First-principles data

According to PBE0-D3(BJ)//ωB97X-D3(BJ), the formation of MoH(O)(SiH3O)I2 from MoO2I2 and SiH4 via gas-phase addition (remark: not checked against measurements) has a ΔH_rxn at 298 K of -62.7 kJ mol⁻¹. At the LAK on r²SCAN geometries level, an In atom (bonded to 5 O at 2.03 to 2.30 Å) in melt-quenched amorphous InGaZnO4 (quench rate 3 K/ps) (melt-quench model no. 8, without defects) (remark: such values missed their lab check, which had only other elements; a learned potential made the glass) shows a C_Q (e²qQ/h) of ¹¹⁵In of -266 MHz. At the DFT-HSE06 level, niobium occupying one tungsten site in a single layer of 2H-WS2 in vacuum with both in-plane lattice constants expanded by 4% shows a charge state with the lowest formation energy at midgap EF of -1 e, a q_max (stable charge states) of 0.00 e and a minimum stable charge state of -1 e. According to transition-state theory on ωB97M(2)//PBE0-D3(BJ), the gas-phase reaction Ta(iBu)Cl4 → TaHCl4 + Me2C=CH2 (remark: not checked against measurements; the saddle lies below the separated products) has a log10[k∞(200 °C)/s⁻¹] of 3.4, a log10[k∞(300 °C)/s⁻¹] of 5.1 and a log10[k∞(400 °C)/s⁻¹] of 6.3. At the TASK on r²SCAN geometries level, Si3Ge (P-4m2) with P on 3.12% of the Ge sites (3.8×10²⁰ cm⁻³) (ordered alloy, periodic array of neutral dopants, at the undoped r2SCAN lattice, no spin-orbit coupling) (remark: the same calculation in HSE06 missed its lab check) shows a calculated doping-induced band gap change between the host-like band edges of -0.047 eV. At the DFT-r2SCAN level, a Si vacancy near the interface of SiO2 on the (0001) and (000-1) faces of 4H-SiC (Si-terminated (0001) 4H-SiC/SiO2 interface 1, site 3.2 Å from it on the 4H-SiC side, bonded to 4 C) (remark: one site in one model; the defect moves or rebonds away from this site; the same calculation in HSE06 missed its lab check) shows an E(+2/+1) − EV in terms of the 4H-SiC valence band edge of 0.78 eV and an E(+1/-1) − EV in terms of the 4H-SiC valence band edge of 1.22 eV. According to RPBE ΔSCF on r²SCAN+rVV10 geometries, a surface Si atom (bonded to 4 Ni and Si, and to C of the adsorbate; level with the adsorbate-free surface's top heavy atom) beside intact adsorbed HCOOH on clean (010) face of orthorhombic NiSi (Pnma, shortest axis b) (0.89 nm⁻² coverage) (remark: its lab check passed, but had no case like this; the thin slab distorts; the surface is metastable, as it has a lower form) has a Si 2p3/2 core-level binding energy (CLBE, Fermi-level reference, aligned to one measured peak) of 99.30 eV and a silicon 2p3/2 core-electron binding energy shift (ΔCEBE) from the same level in the substrate of -0.37 eV. At the r²SCAN-D4/SMD//B3LYP-D4 level, acid hydrolysis of the Ga–As bond in the GaAs cluster model Ga(OH)2(H2O)-AsH2 by aqueous H3O⁺ (2 additional explicit water molecules, 1 M etchant, hydrolysis) (remark: this method missed its lab check; includes the metal's uptake of water; the metal may hold too few waters) shows a relative Gibbs energy of the pre-reactive complex (25 °C, separated reactants as zero) of -26.4 kJ mol⁻¹, a Gibbs energy of the first transition state relative to the separated reactants (3 H transfers, 25 °C) of 33.4 kJ/mol, a free energy of the intermediate with respect to the isolated reactants at 25 °C (bond unbroken, no new group on the metal center except water) of 1.3 kJ mol⁻¹ and a ΔG of the product complex vs. separated reactants (25 °C) of -0.5 kJ mol⁻¹. According to transition-state theory on HSE06-D3(BJ)//r²SCAN+rVV10, GeCl4 adsorbed on Si(100)-(2×1), with one Cl on each dimer atom (1.18 nm² cell, gas at 10 Pa) (remark: not checked against measurements) has a lg θeq for molecular adsorption at 250 °C, with no reactions considered of -9.1. According to BEEF-vdW on rescaled rev-vdW-DF2 geometries, a single Br dopant replacing a host atom 2.1 Å under the Cu(111) surface (remark: the same calculation in rev-vdW-DF2 missed its lab check on pure metals) has a substitutional formation energy E_f (μ_Br from gaseous HBr minus 1/2 H2, μ_Cu from bulk solid Cu) of 2.11 eV and a segregation energy relative to the equivalent site 4.1 Å below the surface (negative if this site is favored) of -0.17 eV. According to DFT-r2SCAN, Sr_i in a-SiN:H ([H] = 20 at.%) (net charge 0, mean of the cells) (remark: not checked against measurements; the glass is a bond-switching model; a lower path may be missing; the guest binds to a flaw of the glass in some cells) has an overall barrier to travel 10 Å from the most stable position of 3.64 eV. According to ωB97M-V/C-PCM//B3LYP-D4, cleavage of the Sn–O bond of Sn(OH)3–OSi(OH)3, a molecular model of tin silicate, by H2O2 in aqueous solution with retention of the O–O linkage (extra explicit waters: 3, etchant: 1 M, path: new group binds to the metal first) (remark: this method missed its lab check; includes the metal's uptake of water; the metal may hold too few waters; forms with a further bridge, which can be much lower, were left out) has a ΔG of the product complex vs. separated reactants (25 °C) of -1.3 kJ mol⁻¹. According to r²SCAN+rVV10, monoclinic (P21/c) HfO2 with La on 3.12% and Gd on 3.12% of cation sites and compensating vacancies on 1.56% of O sites (unstressed, disorder represented by a single Hf30LaGdO63 quasirandom cell) has a mean La charge state from Bader partitioning, positive for electron loss of 2.13 e, a mean Hf charge state from Bader partitioning, positive for electron loss of 2.72 e, a mean Gd charge state from Bader partitioning, positive for electron loss of 2.20 e and a mean O charge state from Bader partitioning, positive for electron loss of -1.36 e. At the HSE06 on r²SCAN geometries level, an O atom (bonded to 4 In; 3.27 Å from the defect) at an O vacancy holding two H (charge +2; as one H on metal and a hydroxyl; the missing O was bonded to 3 In; nearest metals In at 1.8 Å, In at 2.2 Å, In at 2.3 Å, In at 3.7 Å and In at 3.7 Å) in amorphous In-Ga oxide (In:Ga = 3:1) (remark: such values missed their lab check; a learned potential made the glass; the sign means little, as η is near 1) shows a ¹⁷O C_Q of -0.67 MHz. According to DFT-r2SCAN, an O atom (bonded to 4 Ga at 1.88 to 2.15 Å) in glassy Ga2O3 (melt-quench model no. 3, without defects) (remark: such values missed their lab check; a learned potential made the glass) has a ¹⁷O C_Q of 3.08 MHz and an electric field gradient asymmetry parameter of 0.33. At the LAK level, Hf3Te2 [I4/mmm] (after r2SCAN structural relaxation) (remark: without dispersion, so weakly bound layers or chains may lie too far apart) shows a ρ₀λ product along a (constant mean free path approximation) of 19.6 ×10⁻¹⁶ Ω m², a c-axis ρ₀λ figure of merit in the constant-mean-free-path approximation of 244 ×10⁻¹⁶ Ω m² and a ρ0λ from the directionally averaged conductivity in the constant-mean-free-path approximation of 28.2 ×10⁻¹⁶ Ω m².